ωB97X-D3(BJ) predicts that gaseous FeH2(CO)2⁺ (quartet, rearranged, cation of: dicarbonyldihydridoiron) has a closest Fe-H distance of 3.481 Å and a closest Fe-C distance of 1.902 Å.

ωB97X-D3(BJ) gives gaseous FeH2(CO)4⁻ (doublet, rearranged, anion of: tetracarbonyldihydridoiron) a closest Fe-H distance of 1.553 Å and a closest Fe-C distance of 1.779 Å.